AMSET without the carriers' screening of phonons (r2SCAN's bands fitted to HSE06's, with spin-orbit coupling) run on triclinic Cu2InAlSeS3 (P1) finished: POP share of the total hole scattering rate at 600 K (pure crystal) = 95 %, best-to-worst-axis S²σ ratio at 600 K from AMSET, at the hole concentration that maximises the best-axis S²σ = 1.1, p-type PF_max (AMSET, best axis, 600 K) = 21.0 μW/(cm K²), σ (p = 10¹⁹ cm⁻³, 600 K, AMSET) = 14 S/cm, hole drift mobility μ computed using AMSET at a carrier density of 10¹⁹ cm⁻³ and 600 K = 8 cm²/Vs
DFT (r2SCAN) run on Zr6AlO (R-3), (3-2-12) surface finished: γ_surf = 1.6 J/m^2
DFT (r2SCAN) run on orthorhombic intermetallic CaYZn10 (Pmmm) finished: shear modulus = 53 GPa, Young's modulus = 131 GPa
r2SCAN, static, by perturbation theory run on cubic CuBC4N4 (P-43m) finished: max. static d_eff (all polarizations parallel) = 23.61 pm/V, powder-averaged static SHG coefficient = 17.28 pm/V
HSE06+D3 run on monoclinic Ag2HgGeTe2S2 (C2) finished: E_form = -0.2 eV per atom
hybrid DFT (HSE06) run on monoclinic SrCa5O6 (strontium calcium oxide) (C2/m) finished: calculated direct gap E_g^dir = 5.48 eV, calculated density = 3.70 g/cm3, decomposition energy (negative if stable) = 18 meV/atom
DFT (r2SCAN) run on NiGaGe (F-43m), (331) surface, no spin finished: γ_surf = 1.2 J/m^2
a symmetry test for piezoelectricity run on triclinic V2Si2O7 (P-1) finished: maximum energy harvesting figure of merit e31,f²/ε = 0.0 GPa, d_h = 0.0 pC/N, largest shear piezoelectric strain constant = 0.0 pC/N, maximum thickness-shear electromechanical coupling coefficient k² = 0.0 %
an independent-particle absorption spectrum (r2SCAN+rVV10, shifted to HSE06's gap) run on 3R β-CuSCN (R3m) finished: calculated blueshift of the optical absorption onset from the electronic band gap = 0.52 eV, birefringence at a wavelength of 589 nm = 0.714, RI at 589 nm = 2.25
Eliashberg theory (on r2SCAN's linear response, with PBEsol's spin-orbit correction) run on cubic MgHf3N4 (magnesium hafnium nitride) (Pm-3m) finished: Sommerfeld coefficient γ (r2SCAN, SOC-corrected where applicable) = 4.12 mJ/(mol K²), superconducting transition temperature from anisotropic Eliashberg theory in r2SCAN, including any correction for spin-orbit coupling = 2.5 K, electron-phonon coupling constant λ = 0.52, superconducting critical temperature T_c (isotropic Migdal–Eliashberg, r2SCAN, with any spin–orbit coupling correction) = 2.5 K, clean-limit λ_L (r2SCAN, SOC-corrected where applicable) = 36 nm, ξ_0 (clean limit, r2SCAN + any SOC correction) = 426 nm
hybrid DFT (HSE06) run on tetragonal Cu2CdSiSe4 (P-42m) finished: calculated direct gap E_g^dir = 1.42 eV
hybrid DFT (HSE06) run on tetragonal Mg5Al2Te8 (magnesium aluminum telluride) (I-4m2) finished: total magnetic moment per atom = 0.0 μB per atom